Simulation summary

We ran HSE06@PBE on inverse spinel dizinc stannate [Imma] and found that its calculated electronic band gap is 2.81 eV.
We ran rSCAN on a 2D slab of Bi2InSbTe6 (+0.5% biaxial strain in its plane) and found that its calculated electronic band gap is 0.77 eV.
When orthorhombic Ni2GaBi [Pmn2_1] (+0.75% uniaxial strain along [001]) is calculated with PBEsol, the calculated electronic band gap is 0.00 eV.
We ran HSEsol on monoclinic Ti2AlN3 [C2/m] and found that its calculated electronic band gap is 0.00 eV.
We ran GW (G0W0 from LDA) on trigonal Al3PAs2 [P3m1] and found that its calculated electronic band gap is 1.86 eV.
When tetragonal Sr3HfTi2O9 [P4/mmm] (+1% biaxial strain in the (001) plane) is calculated with rVV10, the calculated electronic band gap is 1.71 eV.
We ran HSEsol on delafossite copper indium oxide (+1% biaxial strain in the (10-10) plane) and found that its calculated electronic band gap is 1.55 eV.
When tetragonal CuCd2GaS4 [I-42m] (-3.6% biaxial strain in the (100) plane, other dimensions held) is calculated with HSE06, the calculated electronic band gap is 2.03 eV.
We ran HSEsol on trigonal Pb2Sb2O5 [P-3m1] and found that its calculated electronic band gap is 0.52 eV.
When BaSn2PAs [P4mm] (at 6 GPa) is calculated with r2SCAN, the calculated electronic band gap is 0.00 eV.
We ran PBE on orthorhombic ordered SrZr0.25Ti0.75O3 [Pmmm] (-0.5% biaxial strain in the (010) plane) and found that its calculated electronic band gap is 2.01 eV.
We ran HSE06@PBE on cubic HfSiO4 (hafnium orthosilicate) [F-43m] (-0.8% biaxial strain in the (001) plane) and found that its calculated electronic band gap is 6.37 eV. Measurements on unstrained HfSiO4 (amorphous) find a band gap of 6.0 eV.
We ran LDA on orthorhombic ScLiSTe [Pmm2] and found that its calculated electronic band gap is 0.00 eV.
We ran PBEsol on rhombohedral SrGeS3 [R3m] (on the lattice of SrSnS3) and found that its calculated electronic band gap is 0.17 eV.
When tetragonal ZnSiAs2 (zinc silicon diarsenide) [I-42d] (on the lattice of CdSiAs2) is calculated with HSE06@PBE, the calculated electronic band gap is 1.00 eV. Experiment gives unstrained ZnSiAs2 (chalcopyrite, I-42d) a band gap of 1.7 eV (300 K, direct).
When trigonal VNbN2 [P3m1] is calculated with LDA, the calculated electronic band gap is 0.00 eV.